reaction chd* → cyclo[CH2CHCHCHCHCH]* + H* on Ru(0001) precovered with 11.8 H per nm², 1.02 nm² cell, chd: 1,3-cyclohexadiene by harmonic transition-state theory on rev-vdW-DF2 (remark: this method missed its lab check on clean surfaces' barriers; any barrier to entering the layer is left out; may be too fast, as any rise to the separated fragments isn't counted) => common logarithm of the reaction probability per surface collision from the gas phase at 300 °C, layer blocking not included 0.0
polar orthorhombic (Pca21) Hf0.5Zr0.5O2 with Sr on 3.12% of the cation sites and compensating vacancies on 1.56% of the O sites, (001) film at 0% biaxial strain, one quasi-random Zr16Hf15SrO63 cell, uniform polarization reversal through the tetragonal structure by r2SCAN+rVV10 => cell volume per cation at the saddle point 33.81 Å3, calculated Eg (at the transition state) 4.25 eV
amorphous In-Ga-Zn oxide (In:Ga:Zn = 2:1:2), In atom (bonded to 4 O; 3.77 Å from the defect) at an O vacancy with one H 2.2 Å away (charge -1; as H on metal; the missing O was bonded to 1 In and 3 Zn; the metals nearest to the vacant site are Zn at 1.5 Å, In at 1.9 Å, Zn at 2.4 Å, Zn at 2.5 Å and Zn at 3.7 Å) by r2SCAN (remark: such values missed their lab check, which had only other elements; a learned potential made the glass; metals trap two of the electrons, and in HSE06 such forms are almost never as stable as charge +1) => C_Q(¹¹⁵In) -244 MHz, EFG asymmetry parameter η 0.54
α-cristobalite SiO2(101) surface with 4.9 single silanol groups per nm², band of the Si-O stretch of OH bonded to Si (mixed with the bend of OH bonded to Si; motion of the slab's own bonds; the 3rd highest in wavenumber of 3 such; one mode per cell) at the reacting site after the step O-HfBr3* + H → O-HfBr2* + HBr (earlier: HfBr4 binds at O-H and loses Br as HBr), 1.6 nm² per periodic cell by r2SCAN+rVV10 (remark: the product may have lower forms; less sure, as it couples to atoms that were held) => relative contribution of the named vibration to the band 51 %
V_O in amorphous In-Ga-O (In:Ga = 3:1 at. ratio) by r2SCAN (remark: a learned potential made the glass; not checked against measurements; the RPA puts such levels lower in energy; some of its traps are shallow in r2SCAN, and may ionise in a larger cell) => spread (σ) between samples of the ε(+2/0) level, each charge at its own most stable site 0.10 eV
N dangling bond (backed by two Si) near the interface of Si3N4 on the polar faces of Al0.25Ga0.75N, 4.8 Å into the amorphous Si3N4 from interface 2, the N face, (000-1), of Al0.25Ga0.75N against Si3N4, total charge 0, reaction: N-H + H′2 → N-H′ + HH′ by HISS (remark: one path at one site in one model; not checked against measurements) => ΔEIS relative to a lone neutral passivated DB and H2 gas 0.57 eV, final-state energy relative to the isolated neutral passivated site and gas-phase H2 0.57 eV
In on Hf's site near the interface of amorphous HfO2 on amorphous InGaZn4O7, 1.1 Å into the amorphous HfO2 from interface 2, at a site bonded to 6 O, Fermi level at the VBM of amorphous InGaZn4O7, against tetragonal In and hcp Hf by r2SCAN (remark: one site in one model; not checked against measurements) => E_f (q = +1) 6.83 eV, E_f (q = 0) 7.38 eV
bare β-Ga2O3(010), C atom (bonded to O and 2 C, and to O of the surface) of intact adsorbed acetylacetone (enol), coverage 0.73 per nm² by HSE06 ΔSCF on r2SCAN+rVV10 geometries (remark: its lab check passed, but had no case like this; the surface is metastable, as it has a lower form; at best metastable, as a reacted form is lower; a bond of the surface opens) => C 1s core-level binding energy (CLBE, from the surface's pre-adsorption vacuum level, aligned to one measured peak) 293.28 eV
gallium phosphide (#216), Li_i at the P-terminated core of the Lomer dislocation, Burgers vector 1/2⟨110⟩, line along ⟨110⟩, glide plane (001), core structure: 5/7 ring, one defect per 15.4 Å of line by r2SCAN (remark: the crystal between the cell's cores is strongly sheared) => nearest-neighbor distance of Li at the dislocation core, charge state -1 2.42 Å, net atomic charge of Li at the dislocation core from Löwdin population analysis, charge state -1 0.74 e, separation between the most favourable binding site and the centre of the dislocation core in charge state -1 4.1 Å, ΔV/V (Voronoi) of its most favorable site in the clean core (q = -1) 7.0 %
gaseous SeMe(OtBu), name: (tert-butoxo)(methyl)selenium by ωB97M-V//ωB97X-D3(BJ) => weight of O-centered 2p orbitals in the relaxed anion's excess-electron orbital 56 %, weight of Se-centered 4p orbitals in the relaxed anion's excess-electron orbital 30 %, weight of C-centered 2p orbitals in the relaxed anion's excess-electron orbital 6 %, r_rms of the extra electron's orbital in the relaxed anion 2.0 Å
TiBr4* + H* → TiBr3* + HBr* step on Al-terminated Al3Ti(110) bearing a H precoverage of 17.1 atoms per nm², slab cell with a surface area of 1.4 nm² by rev-vdW-DF2 (remark: the barrier may be too high, as the path starts above the reactants' lowest state; the layer rearranges into a higher form than its reference, and a lower one may exist; the search may have missed a lower arrangement of the layer) => Ti-Br bond length in the transition state (breaking bond) 4.56 Å, forming Br-H bond distance at the TS 1.61 Å, magnitude of the TS imaginary frequency with the slab atoms held fixed 132 1/cm, q_ads(TS), net Bader charge -0.76 e, change in forward activation energy on including zero-point energy -0.09 eV
amorphous indium gallium zinc oxide with an atomic ratio of In:Ga:Zn = 3:2:1, O atom (bonded to 2 In and 1 Ga at 1.87 to 2.13 Å), defect-free quenched configuration #3 by LAK on r2SCAN geometries (remark: such values missed their lab check; a learned potential made the glass) => electric quadrupole coupling constant C_Q of the O-17 nucleus 5.55 MHz
Al(CH3CH(CH2)CH3)3 adsorbed on Al/Sc-terminated Al3Sc(111) precovered with 5.4 I per nm², slab cell with a surface area of 2.03 nm² by optB88-vdW//rev-vdW-DF2 (remark: the same calculation in rev-vdW-DF2 missed its lab check on clean surfaces) => adsorption energy E_ads (negative = bound) -1.06 eV
gas-phase reaction between WF6 and GeH3 yielding WF5 and GeH3F by abstraction by r2SCAN-D4//ωB97X-D3(BJ) (remark: the same calculation in ωB97M-V missed its lab check on transition metals' reaction enthalpies; strong spin-orbit coupling is left out) => enthalpy change from reactants to products at 298 K 14.5 kJ mol⁻¹
elementary step BH3* + Cl* ⟶ BH2* + HCl* on Cl-precovered Ir(111) at 7.8 Cl per nm², slab cell with a surface area of 1.03 nm² by optB88-vdW//rev-vdW-DF2 (remark: the same calculation in rev-vdW-DF2 missed its lab check on clean surfaces' barriers; the layer rearranges into a higher form than its reference, and a lower one may exist; an adsorbed state may be short-lived; the search may have missed a lower arrangement of the layer; further bonds break past the saddle) => activation energy of the reverse reaction from the separately adsorbed products 0.80 eV
hexagonal lanthana (#164), Sb-on-La substitution (SbLa), charge -1, spin 1/2, about Cs symmetry, nucleus: La with 7 O at 2.34 to 2.77 Å, 4.03 Å from the atom with the most spin, mean of 2 alike by r2SCAN on HSE06 geometries (remark: this charge is never the stable one; the isotropic part lacks core polarization) => isotropic part of the ¹³⁹La hyperfine tensor 25.2 MHz, anisotropic ¹³⁹La hyperfine coupling constant b (A∥ = a + 2b) 3.03 MHz